DFT results

Task: estimate the finite-field PBEsol result for those unreacted O-H bonds that were held in place (17 per cell) around the step O-HfCl3* + H2O → O-HfCl2(OH)* + HCl (earlier: HfCl4 binds at O-H and loses Cl as HCl) on hydroxylated α-Al2O3(0001), with 15.3 bridging OH per nm² (1.4 nm² cell) (remark: not checked against measurements; the product may have lower forms; each bond is taken as a local mode).
Answer: summed infrared intensity of their stretches (after the step, field normal to the surface) 289 km/mol